DFT results

crystal & theory & remark & thermochemical threshold at 0 K [eV] \\
\hline
gas-phase dissociative electron attachment e⁻ + ZnH(NEtMe) → ZnH + NEtMe⁻ & ωB97M-V//ωB97X-D3(BJ) & not checked against measurements & 2.41 \\
the gas-phase ion-pair formation e⁻ + SeCl(NH2) → SeCl⁺ + NH2⁻ + e⁻ & r²SCAN-D4//ωB97X-D3(BJ) & not checked against measurements & 11.20 \\
gas-phase ion-pair formation e⁻ + ZrCp(OH) → Zr(OH)⁺ + Cp⁻ + e⁻ & PBE0-D3(BJ)//ωB97X-D3(BJ) & not checked against measurements & 8.99 \\
the gas-phase dissociative ionization e⁻ + ZrF(OH)3 → ZrF(OH)2⁺ + OH + 2 e⁻ & CCSD(T)//ωB97X-D3(BJ) & not checked against measurements & 12.34 \\
gas-phase dissociative ionization e⁻ + GeMe3(OCH2CF3) → GeMe2(OCH2CF3)⁺ + CH3 + 2 e⁻ & PBE0-D3(BJ)//ωB97X-D3(BJ) & not checked against measurements & 9.79 \\
gas-phase dissociative electron attachment e⁻ + BCl2(OEt) → BCl(OEt) + Cl⁻ & ωB97M-V//ωB97X-D3(BJ) & not checked against measurements & 1.65 \\
dissociative electron attachment to gas-phase NCl$_3$ giving NCl$_2$⁻ (a weakly bound complex of fragments) + Cl & B2GP-PLYP-D3(BJ)//ωB97X-D3(BJ) & not checked against measurements & -0.77 \\
the gas-phase dissociative electron attachment e⁻ + SiOCl(OH) → SiO(OH) + Cl⁻ & PBE0-D3(BJ)//ωB97X-D3(BJ) & not checked against measurements & 0.90 \\